First-principles data

α-cristobalite SiO2(101) with 4.9 single silanols per nm², band of the Hf-O stretch of OH bonded to Hf (the 3rd highest in wavenumber of 3 such; 2 modes per cell) at the reacting site before the step Hf-O-H* + SiCl4 → Hf-O-SiCl3* + HCl (earlier: HfCl4 binds at O-H and loses Cl as HCl, then H2O replaces the grafted group's Cl with OH, releasing HCl (three times)), 1.6 nm² cell
functional: r²SCAN+rVV10
remark: not checked against measurements
infrared band strength per cell for out-of-plane polarisation: 14 km/mol

clean (0001) surface of the β polymorph of Si3N4, band of the umbrella of CH3 bonded to C (mixed with the wag of CH2 bonded to C and N; 6 modes per cell) at the reacting site after the step Hf(NEtMe)4 → Hf(NEtMe)3* + NEtMe*, computational cell 1.5 nm² in area
functional: rev-vdW-DF2
remark: not checked against measurements; the product may have lower forms
infrared band strength per cell for out-of-plane polarisation: 25 km/mol

H/Si(001)-(2×1) (fully covered apart from the reacting sites), band of the Ge-H stretch of GeH bonded to three Si (one mode per cell) at the reacting site before the step I* + H* → HI(g) (at facing atoms of two dimer rows (Si-I and Ge-H)), computational cell 2.4 nm² in area
functional: PBEsol
remark: not checked against measurements; rough, from few k-points
IR band intensity per simulation cell (sum over both field directions parallel to the surface): 38 km/mol

(0001)-oriented α-Al2O3 with a hydroxylated surface (15.3 bridging OH sites/nm²), band of the symmetric Si-C stretch of CH3 bonded to Si (mixed with the skeletal bend at Al bonded to six O; one mode per cell) at the reacting site after the step O-H* + SiMe3Cl → O-SiMe3* + HCl, computational cell 1.4 nm² in area
functional: PBEsol
remark: not checked against measurements; the product may have lower forms; less sure, as it couples to atoms that were held; rough, from few k-points
IR band intensity per simulation cell (sum over both field directions parallel to the surface): 36 km/mol

pristine Ru(0001), band of the wag of NH2 bonded to N and Ru (one mode per cell) at the reacting site after the step N2H4 → NHNH2* + H* (N2H4 dissociates at a bond to H), computational cell 1.0 nm² in area
functional: PBEsol
remark: not checked against measurements; the product may have lower forms
infrared band strength per cell for out-of-plane polarisation: 23 km/mol

otherwise H-terminated Ge(110), band of the rock of SiH3 bonded to Si (2 modes per cell) at the reacting site after the step Si2H6(g) → Si2H5* + H* (at two bonded surface atoms (bare Ge and bare Ge)), computational cell 1.4 nm² in area
functional: PBEsol
remark: not checked against measurements; the product may have lower forms
infrared band strength per cell for out-of-plane polarisation: 7.8 km/mol

clean AlN(10-10), band of the twist of NH2 bonded to Al and N (mixed with the rock of NH2 bonded to Al and N; one mode per cell) at the reacting site after the step N2H4(g) → N2H3* + H* (at two bonded surface atoms (bare Al and bare N)), computational cell 1.2 nm² in area
functional: r²SCAN+rVV10
remark: not checked against measurements; the product may have lower forms
infrared band strength per cell for out-of-plane polarisation: 0.0 km/mol

clean Si0.25Ge0.75(001)-2×1, band of the Si-H stretch of SiH bonded to two Ge and Si (one mode per cell) at the reacting site after the step SiH4(g) → SiH3* + H* (at the two atoms of one dimer (bare Si and bare Si)), computational cell 2.5 nm² in area
functional: rev-vdW-DF2
remark: not checked against measurements; the product may have lower forms
infrared band strength per cell for out-of-plane polarisation: 13 km/mol